Within DFT-r2SCAN, Ba$_{2}$HoAsO$_{6}$ (#225) is found to have a volume of 14 A^3/atom.

Mg$_{3}$SeS$_{2}$ (#9) was studied in DFT-r2SCAN, where its r2SCAN electronic dielectric constant equals 3.93.

BaCa$_{26}$O$_{27}$ (#225) was studied in r²SCAN0, where its total magnetic moment per atom equals 0.0 μ_B/atom.

Within DFT-r2SCAN, Th$_{2}$Au$_{2}$Hg (#127) is found to have a total magnetic moment per atom of 0.0 μ_B/atom.

Within r²SCAN+U, scaled to measurement, MgCdSe$_{2}$ (#122) is found to have a photoluminescence (PL) emission energy of divalent manganese from r2SCAN with a Hubbard U correction of 2.28 eV.

PbY$_{16}$Zn$_{7}$S$_{32}$ (#215) was studied in r²SCANh, where its volume equals 24 A^3/atom.

Within r²SCANh, BaMg8Cd3S12 (P1) is found to have a total magnetic moment per atom of 0.0 μ_B/atom.

the kesterite Ag$_{2}$ZnSiSe$_{4}$(101) surface was studied in DFT-r2SCAN, where its surface energy γ equals 0.3 J m-2.